Calculated properties

formula	symmetry	functional	result
η-AuSn4	Ccce	DFT-r2SCAN	net magnetic moment 0.00 μB per atom
Sr10Bi4O3	I4/mmm	Eliashberg theory (on r2SCAN's linear response, with PBEsol's spin-orbit correction)	Sommerfeld coefficient γ in r2SCAN, with any correction for spin-orbit coupling 19.65 mJ/(mol K²); superconducting temperature by anisotropic Eliashberg theory in r2SCAN, with any correction for spin-orbit coupling 0.0 K; electron-phonon coupling λ in r2SCAN, with any correction for spin-orbit coupling 0.30; superconducting temperature by isotropic Eliashberg theory in r2SCAN, with any correction for spin-orbit coupling 0.0 K; product of λ and the phonons' mean square energy 65.8 meV²; logarithmic mean energy of the phonons that couple in r2SCAN, with any correction for spin-orbit coupling 9.3 meV
(101)-oriented orthorhombic Ac2GeO5 surface	Pnma	DFT-r2SCAN	surface energy 0.94 J/m²
orthorhombic ordered Sr0.25Ca0.75Si	Pmm2	DFT-PBEsol	phonon-limited resistivity at 300 K along the best direction 25.91 μΩ cm; ratio of the highest to the lowest resistivity by direction 3.29; phonon-limited resistivity at 77 K by Ziman's formula 4.58 μΩ cm; rise of the phonon-limited resistivity with temperature at 300 K 0.386 % per K; Drude lifetime of the electrons at 300 K 16.6 fs; plasma energy in PBEsol 2.69 eV